Simulation summary

Ba2Au in P-3m1, applied [11-20]–[0001] shear of +4.5%
functional: r²SCAN+SOC
average DOS within approximately ±0.2 eV of the Fermi level: 0.837 states/eV per atom
⟨vF⟩: 3.967 10⁵ m/s
E(ε) − E(0): 1.152 meV atom⁻¹
shear stress: 0.164 GPa

Ti2VCu in P4_2/mmc
functional: WC
average DOS within approximately ±0.2 eV of the Fermi level: 0.906 states/eV per atom